First-principles data

non-crystalline InGaZnO4 formed by cooling at 3 kelvin per picosecond, O atom (bonded to 1 In, 1 Ga and 1 Zn; to 2 In, 1 Ga and 1 Zn without the defect; 3.75 Å from the defect) at an O vacancy holding one H (charge -1; as H on metal; the missing O was bonded to 2 In, 1 Ga and 1 Zn; nearest metals Zn at 1.7 Å, Ga at 1.7 Å, In at 2.0 Å, In at 2.3 Å and Zn at 3.2 Å) by DFT (r2SCAN) (remark: such values missed their lab check; a learned potential made the glass; it may ionize in a larger cell; metals trap two of the electrons, and in HSE06 such forms are almost never as stable as charge +1) -> ¹⁷O C_Q 4.22 MHz, EFG asymmetry parameter η 0.46